Computed values

Experimentally, AgGaS2 (I-42d) has a band gap of 2.73 eV. Calculations on tetragonal AgGaS2 with B1WC yield a calculated min. direct gap of 2.101 eV.

Calculations on WMoPt4 in P4/mmm (+2.4% uniaxial strain along [001], other dimensions held) with DFT (LDA) yield a near-Fermi-level density of states (DOS, window half-width ≈ 0.2 eV) of 0.673 states/eV per atom, a strain energy of 11.46 meV/atom and a stress along the uniaxial loading direction (positive for tension) of 10.66 GPa.

Calculations on monoclinic MgNb2O6 in C2/m with MACE-MPA-0 (machine-learned potential) yield a bulk modulus B of 101 GPa.

Calculations on monoclinic PdPt3Ag in C2/c with PET-OMat-S (machine-learned potential) yield a lowest ω_opt(Γ) (< 0 if imaginary) of 60.41 1/cm.